Computed values

Within DFT-r2SCAN, Hf2Ta2C2AsP in R3m, rhombohedral is found to have a mass density of 12.18 g/cc, an energy relative to competing phases of 7 meV/atom, a cohesive energy of 7.28 eV per atom and a DOS(EF) of 0.051 per eV per atom.
Within DFT-r2SCAN, Tc5Si3 in Pbam, orthorhombic is found to have a mass density of 8.96 g/cc, an energy relative to competing phases of 187 meV/atom, a cohesive energy of 5.93 eV per atom and a DOS(EF) of 0.89 per eV per atom. In experiments on Tc5Si3 (phase not stated), the density is 8.968 g/cm³ (X-ray).
Within DFT-r2SCAN, Sc4GaO in Cmcm, orthorhombic is found to have a mass density of 4.16 g/cc, an energy relative to competing phases of 99 meV/atom, a cohesive energy of 4.90 eV per atom and a DOS(EF) of 0.64 per eV per atom.
Mn2W3O8 in P63mc was studied in r2SCAN+U, where its mass density equals 8.64 g/cc and its energy relative to competing phases equals 92 meV/atom.
Sn4WO11 in P-1, triclinic was studied in DFT-r2SCAN, where its mass density equals 7.25 g/cc, its energy relative to competing phases equals 51 meV/atom and its cohesive energy equals 5.19 eV per atom.
Within r2SCAN+rVV10, Ba6NiHf5O18 in R-3m, rhombohedral is found to have a mass density of 7.85 g/cc, an energy relative to competing phases of 49 meV/atom and a cohesive energy of 6.83 eV per atom.
Within DFT-r2SCAN, ordered RbGa0.5Al0.5Sn2 in I-42d, tetragonal is found to have a mass density of 5.01 g/cc, an energy relative to competing phases of 72 meV/atom and a cohesive energy of 2.79 eV per atom.
Er11Ga2Si10 in Immm was studied in r2SCAN+rVV10, where its mass density equals 7.92 g/cc, its energy relative to competing phases equals 11 meV/atom and its DOS(EF) equals 0.46 per eV per atom.